First-principles data

HSE06 run on CaNiIn₄ [Cmcm, #63] (remark: not checked against measurements) finished: product ρλ of resistivity and mean free path (constant mean free path, along a) = 12.1 ×10⁻¹⁶ Ω m², product ρλ of resistivity and mean free path (constant mean free path, along b) = 21.6 ×10⁻¹⁶ Ω m², product ρλ of resistivity and mean free path (constant mean free path, along c) = 16.7 ×10⁻¹⁶ Ω m², product ρλ of resistivity and mean free path (constant mean free path, averaged over directions) = 15.9 ×10⁻¹⁶ Ω m²
PBEsol ΔSCF on r2SCAN+rVV10 geometries run on amorphous InGaZnO4 with 6.9 OH per nm², C atom (in C12H33N4Zr; bonded to 2 H, N and C; one of 4 alike) of reacted Zr(NEtMe)4 (turned into C12H33N4Zr (with H from the slab, on Ga and O)), coverage 0.43 per nm² (remark: not checked against measurements; one small patch, and a learned potential made the glass; the surface is metastable, as it has a lower form; other products may be lower) finished: core-level C 1s binding-energy shift (relative to C bonded to 2 H, N and C in gaseous Zr(NEtMe)4) = -0.51 eV
r2SCAN+rVV10 run on hydroxylated monoclinic HfO2(-111), with 2.3 terminal OH and 2.3 bridging OH per nm², surface O atom (bonded to 3 Hf, and to Ta of the adsorbate; 1.3 Å below the adsorbate-free surface's top heavy atom) beside the adsorbed product of the step O-Ta(NtBu)(NEt2)2* + H2O → O-Ta(NtBu)(NEt2)(OH)* + HNEt2 (earlier: Ta(NtBu)(NEt2)3 binds at O-H and loses NEt2 as HNEt2), coverage 0.76 per nm² (remark: the product may have lower forms) finished: shortest bond length O-Hf = 2.21 Å, longest bond length O-Hf = 2.26 Å, bond length O-Ta (to the adsorbate) = 2.06 Å
r2SCAN molecular dynamics run on dimerized Si(100) (2×1) with a single Br chemisorbed on every dimer atom, one impact of a neutral 25 eV Xe atom, normal-incidence trajectory, lateral offset 0.93 Å from Br (2.1 Å above top) and 0.70 Å from Si (at top), T = 0 K, depths from the top host atom (positive into the slab) (remark: one trajectory, not a mean) finished: kinetic energy of the slab (at 1.3 fs) = 0.00 eV, kinetic energy of the slab (at 11.6 fs) = 0.00 eV, kinetic energy of the slab (at 22.3 fs) = 0.01 eV, kinetic energy of the slab (at 33.3 fs) = 0.15 eV, kinetic energy of the slab (at 45.7 fs) = 3.10 eV, kinetic energy of the slab (at 48.7 fs) = 4.96 eV
r2SCAN+rVV10//rev-vdW-DF2 run on reaction Rh(PF3)* → Rh* + PF3* on Al/Rh-terminated RhAl(110) precovered with 7.9 P per nm², slab area 1.01 × 10⁻¹⁴ cm² per cell (remark: the same calculation in rev-vdW-DF2 missed its lab check on clean surfaces' barriers; the layer has a lower arrangement that the search missed; the surface itself rearranges; counts from the reactant's rearranged layer; the top may be too high, as its layer is in a higher form than the reactant's; the search may have missed a lower arrangement of the layer; the barrier may be too low, as DFT didn't follow the whole path; it binds differently on the clean surface) finished: energy of the transition state less that on the clean surface, both relative to the gas = -0.24 eV
harmonic transition-state theory on rev-vdW-DF2 run on reaction HfH(cyclo[CCHCHCHCH])Cl* → HfH(cyclo[CCHCHCHCH])* + Cl* on Hf/N-terminated HfN(100) (remark: this method missed its lab check on barriers) finished: log10 of the forward rate constant in s⁻¹ (200 °C) = 1.5, log10 of the forward rate constant in s⁻¹ (300 °C) = 3.5, log10 of the forward rate constant in s⁻¹ (400 °C) = 4.9, log10 of the backward rate constant in s⁻¹ (300 °C, per site at unit coverages) = 9.0
PBEsol ΔSCF on r2SCAN+rVV10 geometries run on ZrO₂(1̄11) (monoclinic, clean surface), Si atom (bonded to 2 H and 2 Cl, and to O of the surface) of intact adsorbed SiH2Cl2, coverage = 0.75/nm2 (remark: its lab check passed, but had no case like this; at best metastable, as a reacted form is lower) finished: core-level Si 2p3/2 binding energy (from the vacuum level of the adsorbate-free surface, calibrated to one measured line) = 106.79 eV
r2SCAN+rVV10 run on SiH2(NEt2)2 adsorbed on bare GaAs(110), molecularly adsorbed at 0.55 per nm² finished: deformation energy of the surface = 0.50 eV, deformation energy of the adsorbate = 0.45 eV, interaction energy of the deformed adsorbate and surface = -2.00 eV, nonlocal dispersion term of the adsorption energy = -0.65 eV
r2SCAN run on a Si vacancy near the interface of SiO2 on Si(111), 3.8 Å into the Si from interface 2, at a site bonded to 4 Si (remark: one site in one model; one charge is only metastable; a nearby site is lower; a lower state of another sort isn't counted; the same calculation in HSE06 missed its lab check) finished: transition level above valence band of Si (-1/-2) = 0.90 eV
CCSD(T)//ωB97X-D3(BJ) run on gaseous PhCF3, name: trifluoromethylbenzene finished: vertical ionization energy = 9.93 eV, adiabatic ionization energy = 9.66 eV
LC-ωPBE-D3(BJ)/SMD//B3LYP-D4 run on aqueous-phase reaction between HF₂⁻ and SiH(OSiH₃)₂–OSiH₃ (hydrogen silsesquioxane cluster model) that breaks the Si–O bond, plus 3 explicit H2O, etchant conc. 1 M, proceeding associatively (remark: this method missed its lab check) finished: Gibbs energy of the product complex relative to the separated reactants (25 °C) = 22.3 kJ/mol
LAK on r2SCAN geometries run on amorphous oxide with a metal composition of In:Ga:Zn = 1:2:1, Ga atom (bonded to 4 O at 1.81 to 1.88 Å) (the 2nd highest in coupling of 3 such), undefected host, quenched structure no. 6 (remark: such values missed their lab check; a learned potential made the glass) finished: quadrupole coupling C_Q of ⁷¹Ga = 12.1 MHz
HSE06 at r2SCAN's lattice run on β-gallia [C2/m, #12], complex formed by Ca on the Ga site and N on the O site, charge +3, at a 6-fold site of Ga and a 3-fold site of O, C1 symmetry, local vibrational mode: the 2nd highest of 2, an asymmetric O-N-O stretch (remark: its lab check passed, but had no case like this) finished: harmonic wavenumber = 1035 cm-1
HSE06 ΔSCF run on HfO₂/SiO₂ gate stack on Si(110), O atom (bonded to 3 Hf at 2.06 to 2.12 Å; 2.8 Å from the defect's centre; 2.4 Å into the amorphous HfO2 from the SiO2/HfO2 interface nearest the channel's upper face) at an O vacancy (charge +2; 2.9 Å into the amorphous HfO2 from the SiO2/HfO2 interface nearest the channel's upper face) in a stack (remark: atoms' shifts narrowly missed their lab check; one small model of the interface; atoms move off their sites; the defect has rebonded away from its first site; includes this model's interface dipole) finished: core-level O 1s binding-energy shift (relative to the mean line inside the amorphous SiO2 on the channel's upper face without the defect) = -0.85 eV
harmonic transition-state theory on rev-vdW-DF2 run on the reaction Co(EtCp)2* → Co(EtCp)* + (EtCp)* on Si-terminated CoSi2(111) precovered with 4.7 I per nm², 1.49 nm² cell (remark: this method missed its lab check on clean surfaces' barriers; includes a transfer of charge that depends on the cell, and is probably overstated; DFT didn't follow the whole path; may be too fast, as any rise to the separated fragments isn't counted) finished: log10 of the forward rate constant in s⁻¹ (200 °C) = -11.3, log10 of the forward rate constant in s⁻¹ (300 °C) = -6.9, log10 of the forward rate constant in s⁻¹ (400 °C) = -3.8
PW6B95-D3(BJ)//ωB97X-D3(BJ) run on exchange reaction VCl₄(g) + AlH(CH₃)₂(g) → VHCl₃(g) + Al(CH₃)₂Cl(g) (remark: not checked against measurements) finished: reaction enthalpy at 298 K = -38.0 kJ/mol